Simulation summary

Calculations on tantalum pentoxide (Ta2O5) (space group C2/m) (at 12 GPa) with TM yield a median energy of the optical transitions of 6.876 eV.